## perovskite SrTiO3 with 5 Sn for Ti in 8 formula units, one quasi-random cell, stress-free, space group P1, pseudocubic axes a ≤ b ≤ c, single domain at 0 K and fixed strain
DFT-PBEsol results
remark: not checked against measurements; the cell is polar, so this may be a frozen ferroelectric's response; omits the quantum motion that keeps real SrTiO3 non-polar
dielectric constant along b between fields of ±1 MV/cm: 33.4
induced polarization along b at 1 MV/cm (stiffer sense): 2.58 μC/cm2
energy stored per unit volume in a 1 MV/cm field along the stiffer of the ±b directions: 1.27 J/cm³
induced dipole moment per unit volume at 1 MV/cm along the dielectrically softer sense of b: 3.15 μC/cm2
b-axis energy storage density (ESD) at 1 MV/cm in the softer sense: 1.67 J/cm³

## anatase TiO₂, vanadium-for-titanium substitution, most stable configuration of each charge state
DFT-HSE06 results
remark: the supercell may bias an open shell's anisotropy; not checked against measurements
formation energy change ΔE_form of the defect in charge state 0 for a -1.5% hydrostatic change in cell volume: -21 meV
formation energy change ΔE_form of the defect in charge state 0 for a +1.5% hydrostatic change in cell volume: 16 meV
ΔE_form (-2% biaxial strain, (001) plane, q = 0): -19 meV
ΔE_form (+2% biaxial strain, (001) plane, q = 0): -1 meV
strain-induced shift in formation energy for the lowest-energy defect orientation, uniaxial stress along [100], -1% strain, q = 0: -25 meV
strain-induced shift in formation energy for the lowest-energy defect orientation, uniaxial stress along [100], +1% strain, q = 0: -18 meV

## gas-phase oxidative addition Mo(CH2CHCH2)Cp(CO) + HI → MoH(CH2CHCH2)CpI(CO)
ωB97X-D3(BJ) results
Hirshfeld charge of Mo in the first reactant: 0.43 e
d(I–H) of the reacting bond in the second reactant: 1.61 Å
MBO of the reacting I–H bond in reactant 2: 0.99
Hirshfeld charge at the I center of the second reactant: -0.06 e

## bare β-Si3N4(0001), surface N atom (bonded to H and 2 Si; 0.3 Å below the adsorbate-free surface's top heavy atom) beside reacted HCl (split into Cl (on Si) and H (on N)), coverage 0.67 per nm²
r2SCAN on r2SCAN+rVV10 geometries results
remark: the surface is metastable, as it has a lower form; other products may be lower
ground-state q_Bader(N): -1.97 e
net Bader charge of the core-ionized nitrogen atom, core-hole charge included: -1.57 e